L12 Co$_{3}$Ti in Pm$\bar{3}$m / DFT (PBEsol) (remark: doubtful) / density of states within about 0.4 eV of the Fermi level: 1.245 states/eV per atom / spin polarisation near the Fermi level: -42.69 % / largest spin moment on one atom: 0.945 μB
HgSn$_{2}$PbTe$_{4}$ in P2/m, neutral lead antisite on the mercury site, supercell of 32 atoms / HSE06 hybrid DFT / density of states within about 0.4 eV of the Fermi level: 0.197 states/eV per atom
Sn$_{9}$La$_{2}$Mg in P4/mmm, neutral magnesium antisite on the lanthanum site, supercell of 24 atoms / DFT-LDA / density of states within about 0.4 eV of the Fermi level: 0.508 states/eV per atom
Rh$_{3}$Ir$_{2}$ in P$\bar{1}$ / r2SCAN+SOC / density of states within about 0.4 eV of the Fermi level: 1.107 states/eV per atom
Ta3V3Si2Ge in P-6 / r2SCAN meta-GGA / density of states within about 0.4 eV of the Fermi level: 0.405 states/eV per atom / spin polarisation near the Fermi level: -20.59 % / shear modulus (Hill average): 119.5 GPa / Young's modulus (Hill average): 299.6 GPa / largest spin moment on one atom: 1.263 μB / energy of mixing from TaVGe and TaVSi in the P-62m structure: -9.771 meV/atom
Al$_{2}$Pt$_{4}$ScY in P$\bar{6}$m2 / r2SCAN meta-GGA / density of states within about 0.4 eV of the Fermi level: 0.477 states/eV per atom
Cu$_{5}$Pt$_{2}$Mn in Pbam, neutral platinum antisite on the manganese site, supercell of 32 atoms / HSE06 hybrid DFT / density of states within about 0.4 eV of the Fermi level: 0.225 states/eV per atom / spin polarisation near the Fermi level: -1.19 % / net spin moment of the cell: 4.656 μB / largest spin moment on one atom: 4.348 μB
AgPtRh in P4/nmm / r2SCAN+SOC / density of states within about 0.4 eV of the Fermi level: 0.900 states/eV per atom